| Crystal | Symmetry | Case | Theory | Result |
|---|---|---|---|---|
| CdCu2S2SnTe2 | #42 | - | r²SCAN+rVV10 | dNN(Cu–S) 2.32 Å; dNN(Sn–S) 2.49 Å; dNN(Cu–Te) 2.57 Å; dNN(Cd–S) 2.58 Å |
| β-HfNBr | R-3m | holes | r²SCAN+SOC | max. power factor/τ (T = 300 K) 5.0 ×10¹⁰ W/(m K² s); max. power factor/τ (T = 600 K) 12 ×10¹⁰ W/(m K² s); max. power factor/τ (T = 900 K) 18 ×10¹⁰ W/(m K² s) |